DFT results

monoclinic C$_6$H$_8$CoO$_4$ (C2/c, monoclinic) by r²SCAN+rVV10 → F$_{vib}$ including zero-point energy at 50 K 203 meV/atom, F$_{vib}$ including zero-point energy at 100 K 202 meV/atom, F$_{vib}$ including zero-point energy at 200 K 197 meV/atom, F$_{vib}$ including zero-point energy at 298 K 188 meV/atom, F$_{vib}$ including zero-point energy at 600 K 141 meV/atom, F$_{vib}$ including zero-point energy at 1000 K 41 meV/atom
ThCr2Si2-type BaRh$_2$As$_2$ by r2SCAN → a-axis plasma energy 4.2 eV, ħω_p,c 3.9 eV